Calculated properties

Formula, Symmetry, Case, Functional, Remark, Result, lab value
γ-nickel orthosilicate, -, "silver dopant on a silicon site (AgSi), substitution level 1/4", optPBE-vdW, -, net spin moment of the cell 13 μB; largest spin moment on one atom 1.503 μB, -
orthorhombic As1 Ge1 Y2(001), Cmcm, 6.0 Å thick layer, DFT (r2SCAN), -, surface energy 1.3 J/m2, -
tetragonal Cd1 Ge1 K2 Se4(001), I-42m, 13.6 Å thick layer, DFT (PBEsol), -, electron affinity 5.3 eV, -
monoclinic Ge3 Nb1 Si1 Ti1(100), C2, 6.4 Å thick layer, hybrid DFT (HSE06), -, density of states within about 0.2 eV of the Fermi level 0.362 states/eV per atom, -
MnCr2Se4, Fd-3m, "neutral O interstitial, 28-atom cell", SCAN, -, net spin moment of the cell 44 μB; largest spin moment on one atom 4.355 μB, -
triclinic H4 Mg1 Na2 O8 S2, P-1, "phosphorus dopant on an oxygen site (PO) (site 4 of 4), substitution level 1/16", DFT-LDA, -, net spin moment of the cell 1 μB; largest spin moment on one atom 0.606 μB, -
Ti2CoIr3, R-3m, -, DFT (r2SCAN), doubtful: the cell and its end members may not have kept one structure, energy of mixing from TiCo2 and TiIr2 in the Fd-3m structure -62.67 meV/atom, -
trigonal Hf3 S2 Se6 Ti1, P3m1, "antimony dopant on a selenium site (SbSe) (site 4 of 6), substitution level 1/18", optB88-vdW, doubtful: it includes the strain energy of another functional's geometry, substitution energy 2.7 eV, -
LaInO, P4/nmm, "neutral H interstitial, 24-atom cell", DFT (PBEsol), -, density of states within about 0.4 eV of the Fermi level 0.389 states/eV per atom, -
tetragonal Cd2 Se1 Te1, P4/nmm, -, r2SCAN+D4, doubtful: it includes the strain energy of another functional's geometry, formation energy -0.5 eV/atom, -
zinc-blende magnesium selenide, F-43m, "silicon dopant on a magnesium site (SiMg), Si doping level: 3.7%", hybrid DFT (HSE06), -, lattice constant a 5.964 Å; mean distance from the doped site to its 4 nearest neighbours 2.659 Å; change in volume per atom 0.545 %, -
Co4Pt5Ni4, P-1, -, DFT (PBEsol), -, density of states within about 0.4 eV of the Fermi level 1.198 states/eV per atom; spin polarisation near the Fermi level -54.11 %; largest spin moment on one atom 1.864 μB, -
Cs2RbScF6, Fm-3m, "(110) surface, 13.2 Å film", r2SCAN+SOC, doubtful: it includes the strain energy of another functional's geometry, surface energy 0.3 J/m2, -
R-niobium pentoxide, -, "silicon dopant on an oxygen site (SiO) (next to 2 Nb), substitution level 1/30", DFT (PBEsol), -, calculated widest gap near the Fermi level 1.820 eV; calculated gap between filled and empty levels 0.000 eV, undoped Nb2O5 (amorphous): band gap = 3.4 eV
monoclinic As4 Ga2 In3 Sb1(010), Cm, 8.5 Å thick layer, HISS, -, electron affinity 3.7 eV, -
tetragonal Ni1 Pt1 W1(100), I4mm, 6.8 Å thick layer, MACE-MPA-0 (machine-learned potential), -, surface energy 2.4 J/m2, -